r2SCAN molecular dynamics run on clean Si(100)-p(2×2) with buckled dimers, one impact of a neutral 25 eV He atom, incidence ⊥ surface, top-layer Si 1.79 Å off the incident axis, another Si 0.84 Å off it at depth 1.4 Å, slab T = 0 K, depth from the top host atom (+ below, − above) (remark: one trajectory, not a mean) finished: distance from the impinging particle to its closest neighbor after 453.6 fs of simulation time = 2.05 Å
r2SCAN molecular dynamics run on Pt(111) without adsorbates, one impact of a neutral 14.3 eV Xe atom, 45° off-normal incidence, aimed along a line 1.61 Å from one top-layer Pt atom and 0.84 Å from another, substrate temperature 0 K, depths relative to the highest substrate atom, negative above it (remark: one trajectory, not a mean) finished: distance from the impinging particle to its closest neighbor after 1.3 fs of simulation time = 4.45 Å, distance from the impinging particle to its closest neighbor after 16.5 fs of simulation time = 4.07 Å, distance from the impinging particle to its closest neighbor after 30.6 fs of simulation time = 3.55 Å, distance from the impinging particle to its closest neighbor after 44.8 fs of simulation time = 2.98 Å, distance from the impinging particle to its closest neighbor after 59 fs of simulation time = 2.47 Å, distance from the impinging particle to its closest neighbor after 74 fs of simulation time = 2.10 Å
r2SCAN molecular dynamics run on W(100) without adsorbates, one impact of a neutral 8 eV He atom, incidence ⊥ surface, top-layer W 1.36 Å off the incident axis, another W 1.23 Å off it at depth 1.5 Å, slab T = 0 K, depth from the top host atom (+ below, − above) (remark: one trajectory, not a mean) finished: distance from the impinging particle to its closest neighbor after 25.4 fs of simulation time = 1.45 Å, distance from the impinging particle to its closest neighbor after 31 fs of simulation time = 1.43 Å, distance from the impinging particle to its closest neighbor after 38.9 fs of simulation time = 1.91 Å, distance from the impinging particle to its closest neighbor after 46.7 fs of simulation time = 2.13 Å, distance from the impinging particle to its closest neighbor after 50.3 fs of simulation time = 2.52 Å, distance from the impinging particle to its closest neighbor after 57.5 fs of simulation time = 3.55 Å
r2SCAN molecular dynamics run on graphite (0001) substrate, one impact of a neutral 56 eV Ar atom, at normal incidence, aiming point 0.1 Å from the center of the largest gap between surface atoms, line of incidence 1.32 and 1.36 Å from two surface C atoms, substrate at 0 K, depths relative to the highest substrate atom, positive into the substrate (remark: one trajectory, not a mean) finished: distance from the impinging particle to its closest neighbor after 0.8 fs of simulation time = 3.43 Å, distance from the impinging particle to its closest neighbor after 4.7 fs of simulation time = 2.85 Å, distance from the impinging particle to its closest neighbor after 8.7 fs of simulation time = 2.30 Å, distance from the impinging particle to its closest neighbor after 13 fs of simulation time = 1.86 Å, distance from the impinging particle to its closest neighbor after 15 fs of simulation time = 1.75 Å, distance from the impinging particle to its closest neighbor after 20 fs of simulation time = 1.71 Å
r2SCAN molecular dynamics run on monoclinic HfO₂(-111) after fluorination to a coverage of 18.3 F/nm², one impact of a neutral 15 eV Ar atom, incident along the normal, aimed at a point 0.1 Å from the highest Hf atom, on a line that passes 0.54 Å from F 1.8 Å above the top and 0.10 Å from Hf at the top, slab at 0 K, depths below the host's highest atom, negative above it (remark: one trajectory, not a mean) finished: distance from the impinging particle to its closest neighbor after 64.2 fs of simulation time = 2.39 Å, distance from the impinging particle to its closest neighbor after 92.9 fs of simulation time = 2.69 Å, distance from the impinging particle to its closest neighbor after 119.9 fs of simulation time = 2.23 Å, distance from the impinging particle to its closest neighbor after 140.9 fs of simulation time = 2.71 Å, distance from the impinging particle to its closest neighbor after 182.9 fs of simulation time = 3.10 Å, distance from the impinging particle to its closest neighbor after 203.9 fs of simulation time = 3.48 Å